Within r²SCAN, polar orthorhombic (Pca21) ZrO2 with Gd on 3.12% of the cation sites, Ga on 3.12% of the cation sites and compensating vacancies on 1.56% of the O sites (stress-free, one quasi-random Zr30GdGaO63 cell) (remark: not checked against measurements) is found to have an a-axis length of 5.281 Å, a lattice constant b of 5.082 Å and a lattice parameter c of 5.112 Å.
Interstitial O in β-Si3N4 (neutral, 1e20 defects/cm³) was studied in HSE06 (partly with r2SCAN force constants) + T-matrix and Boltzmann transport (remark: the same calculation in r2SCAN missed its lab check; this method makes the pure crystal's conductivity far too high), where its mean phonon-defect scattering rate τ⁻¹ at 2 THz from the force-constant perturbation V_K alone equals 0.11 ns⁻¹, its mean phonon-defect scattering rate τ⁻¹ at 3 THz from the force-constant perturbation V_K alone equals 2.3 ns⁻¹, its mean phonon-defect scattering rate τ⁻¹ at 4 THz from the force-constant perturbation V_K alone equals 2.0 ns⁻¹, its mean phonon-defect scattering rate τ⁻¹ at 6 THz from the force-constant perturbation V_K alone equals 16 ns⁻¹, its mean phonon-defect scattering rate τ⁻¹ at 8 THz from the force-constant perturbation V_K alone equals 44 ns⁻¹ and its mean phonon-defect scattering rate τ⁻¹ at 12 THz from the force-constant perturbation V_K alone equals 60 ns⁻¹.
Within r2SCAN+rVV10 on rescaled rev-vdW-DF2 geometries, C migration toward the Si-terminated (011) face of IrSi from below (axes b < a < c, 1.3 C atoms/nm², from its most stable site up to 2.15 Å deep to that on the surface) (remark: not checked against measurements; a whole plane shifted sideways, so it may depend on the slab's size) is found to have an overall energy barrier without zero-point correction of 0.88 eV.
P overlayer of adatoms on Al-terminated RuAl(100) (1.07 nm² cell) was studied in optB88-vdW//rev-vdW-DF2 (remark: not checked against measurements), where its adlayer formation energy per adsorbate at 16.7/nm², with gaseous PH3 and H2 as reference states equals -0.29 eV and its adlayer formation energy per adsorbate at 22.3/nm², with gaseous PH3 and H2 as reference states equals 0.17 eV.
isolated lead atom on a free-standing hexagonal BN monolayer with a divacancy (at the transition state for passing through) was studied in r2SCAN+rVV10, where its absolute out-of-plane displacement from the sheet mid-plane equals 0.00 Å, its QTAIM charge of Pb equals 0.88 e, its Pb magnetic moment (Hirshfeld) equals 0.00 Bohr magnetons, its total magnetisation equals 0 Bohr magnetons, its nearest-neighbor Pb–N distance equals 2.08 Å and its nearest-neighbor Pb–B distance equals 2.17 Å.
An In atom (bonded to 6 O at 2.10 to 2.31 Å) in non-crystalline In–Ga–Zn oxide with [In]:[Ga]:[Zn] = 2:1:1 (defect-free, quenched sample 6) was studied in LAK on r2SCAN geometries (remark: such values missed their lab check, which had only other elements; a learned potential made the glass), where its ¹¹⁵In nuclear quadrupole coupling constant (C_Q) equals 136 MHz.
Within B3LYP-D4/C-PCM with no outer waters, the [MnCl2(H2O)4] species in an aqueous medium (octahedral, sextet) is found to have an internuclear distance between the most positively charged H and the O bonded to it of 0.971 Å, a zero point energy E_ZP of 254.6 kJ mol⁻¹ and a co-ordination number of the manganese centre of 6.
F-atom loss on electron ionization of gaseous NbO2F (products: NbO2⁺ + F + 2 e⁻) was studied in ωB97M-V//ωB97X-D3(BJ) (remark: not checked against measurements), where its thermochemical threshold at 0 K equals 13.91 eV.